Simulation summary

Crystal; Space group; System; Functional; Remark; Result
ordered Ga0.75Al0.25As0.25Sb0.75; Pmm2; (100) biaxial strain, ε = +2.4%; DFT-HSE06; -; "calculated smallest direct gap 0.501 eV; energy relative to the unstrained cell 12.76 meV/atom; mean in-plane stress, positive in tension 2.901 GPa"
Hf5Ga2C3; R-3m; under 4 GPa; DFT-PBEsol; -; lowest optical phonon at the zone centre (negative if imaginary) 50.04 cm⁻¹
YCo2Zn; R3m; -; HISS; doubtful: it relaxed to a cell whose proportions differ from the given one's by over 8%; net moment 0.77 μB/atom
ordered Sc0.5In0.5N; R-3m; (0001) biaxial strain, ε = +2.4%; DFT-PBEsol; -; volume 12.3 Å³/atom
Au2GeSb; R-3m; -; DFT-r2SCAN; -; "resistivity times mean free path, ρλ (in the basal plane) 7.753 10⁻¹⁶ Ω m²; resistivity times mean free path, ρλ (along c) 8.640 10⁻¹⁶ Ω m²"
LiSr2AsO; P4/mmm; -; DFT-PBEsol; -; "shear modulus (Hill average) 43.92 GPa; Young's modulus (Hill average) 104.9 GPa; elastic constant C11 130.0 GPa; elastic constant C12 27.61 GPa; elastic constant C13 27.57 GPa; elastic constant C33 94.86 GPa"
CrAg8; I4/mmm; -; DFT-r2SCAN; -; energy of formation 0.07 eV/atom
In5Ga2P5As2; R3m; (0001) biaxial strain, ε = -0.75%; DFT-HSE06; -; strain normal to the (0001) plane 0.402 %